DFT results

crystal  system  theory  remark  result
pristine RuAl(110)  surface Al atom (bonded to 6 Ru and Al, and to O of the adsorbate; 0.1 Å above the adsorbate-free surface's top heavy atom) beside reacted NO (split into N (on Al and Ru) and O (on Al and Ru)), coverage 1.00 per nm²  PBEsol ΔSCF on r2SCAN+rVV10 geometries  its lab check passed, but had no case like this; other products may be lower  Al 2p3/2 binding energy shift relative to the substrate peak 0.47 eV
bare (110)-oriented molybdenum surface  Al atom (in C2H6Al; bonded to 2 C, and to 3 Mo of the surface) of reacted AlMe2Cl (split into C2H6Al (on Mo) and Cl (on Mo)), coverage 0.89 per nm²  r2SCAN ΔSCF on r2SCAN+rVV10 geometries  not checked against measurements; other products may be lower  ΔEB(Al 2p3/2) relative to Al bound to 2 C and Cl in gaseous Me2AlCl, after adding the work function Φ of the adsorbate-free surface -3.65 eV; initial-state part of the Al 2p3/2 shift (relative to Al bonded to 2 C and Cl in gaseous AlMe2Cl, after adding the adsorbate-free surface's work function) -0.29 eV; final-state (screening) part of the Al 2p3/2 shift (relative to Al bonded to 2 C and Cl in gaseous AlMe2Cl, after adding the adsorbate-free surface's work function) -3.36 eV
pristine AlN(10-10)  surface Al atom (bonded to 3 N, and to N of the adsorbate; level with the adsorbate-free surface's top heavy atom; one of 2 alike) beside intact adsorbed SiH(NMe2)3, coverage 1.08 per nm²  HSE06 ΔSCF on r2SCAN+rVV10 geometries  its lab check passed, but had no case like this; at best metastable, as a reacted form is lower  Al 2p3/2 binding energy shift relative to the substrate peak 0.48 eV
clean α-Al2O3(0001)  surface Al atom (bonded to 3 O, and to N of the adsorbate; 0.1 Å above the adsorbate-free surface's top heavy atom) beside intact adsorbed NF3, coverage 0.73 per nm²  PBEsol ΔSCF on r2SCAN+rVV10 geometries  its lab check passed, but had no case like this; at best metastable, as a reacted form is lower  Al 2p3/2 binding energy shift relative to the substrate peak 0.23 eV
α-cristobalite SiO2(101) with 4.9 single silanols per nm²  Al atom (bonded to 3 N, and to O of the surface) of intact adsorbed Al(NMe2)3, coverage 0.61 per nm²  HSE06 ΔSCF on r2SCAN+rVV10 geometries  not checked against measurements; at best metastable, as a reacted form is lower  core-level Al 2p3/2 binding-energy shift (relative to Al bonded to 3 N in gaseous Al(NMe2)3) 0.45 eV
bare NiAl(110)  surface Al atom (bonded to 6 Ni and 2 Al, and to Cl of the adsorbate; 0.2 Å above the adsorbate-free surface's top heavy atom; one of 2 alike) beside intact adsorbed MoO2Cl2, coverage 1.08 per nm²  PBEsol ΔSCF on r2SCAN+rVV10 geometries  its lab check passed, but had no case like this  Al 2p3/2 binding energy shift relative to the substrate peak 0.43 eV
0.25 ML O(hcp)/Ru(0001)-(2×2)  Al atom (bonded to 3 Cl, and to O of the surface) of intact adsorbed AlCl3, coverage 0.99 per nm²  RPBE ΔSCF on r2SCAN+rVV10 geometries  not checked against measurements  aluminum 2p3/2 core-electron binding energy shift (ΔCEBE) from Al bonded to 3 Cl in gaseous AlCl3, after addition of the work function of the surface without adsorbate -3.03 eV
(OH + H)/Si(100)-(2×1) (one pair per dimer, all OH on one side of the row)  Al atom (bonded to 3 C, and to O of the surface) of intact adsorbed AlMe3, coverage 0.85 per nm²  PBEsol ΔSCF on r2SCAN+rVV10 geometries  not checked against measurements; at best metastable, as a reacted form is lower  EB(Al 2p3/2) − EB(Al 2p3/2, Al bonded to 3 C in gaseous AlMe3) -2.62 eV
pristine TiN(100)  Al atom (bonded to 3 Cl, and to N of the surface) of intact adsorbed AlCl3, coverage 0.86 per nm²  r2SCAN ΔSCF on r2SCAN+rVV10 geometries  not checked against measurements  aluminum 2p3/2 core-electron binding energy shift (ΔCEBE) from Al bonded to 3 Cl in gaseous AlCl3, after addition of the work function of the surface without adsorbate -4.46 eV; aluminum 2p3/2 chemical shift (initial-state part, relative to aluminum bonded to 3 Cl in AlCl3 vapour, after adding the work function of the surface without adsorbates) -1.97 eV; screening contribution ΔE_scr to the Al 2p3/2 XPS shift from Al with 3 Cl nearest neighbours in AlCl3 vapour, after adding the surface's pre-adsorption work function -2.49 eV
clean Ge(100)-p(2×2) surface with asymmetric dimers  Al atom (in CH3AlCl; bonded to C and Cl, and to 2 Ge of the surface) of reacted AlMe2Cl (split into CH3AlCl (on Ge) and CH3 (on Ge)), coverage 0.78 per nm²  HSE06 ΔSCF on r2SCAN+rVV10 geometries  not checked against measurements; other products may be lower  Al 2p3/2 core-electron binding energy shift (ΔCEBE) relative to Al attached to 2 C and Cl in an isolated (CH3)2AlCl molecule -2.72 eV
Si0.5Ge0.5(100)-(2×1), with one H on each dimer atom  Al atom (bonded to H and 3 Cl) of intact adsorbed AlCl3, coverage 0.82 per nm²  r2SCAN ΔSCF on r2SCAN+rVV10 geometries  not checked against measurements; one random arrangement of the alloy  ΔBE(Al 2p3/2) vs. gas-phase AlCl3 (reference Al bonded to 3 Cl) -3.00 eV; ΔBE_initial(Al 2p3/2) vs. Al bonded to 3 Cl in AlCl3(g) -1.13 eV; Al 2p3/2 BE shift due to final-state effects, referenced to Al with 3 bonded Cl neighbors in AlCl3 vapor -1.87 eV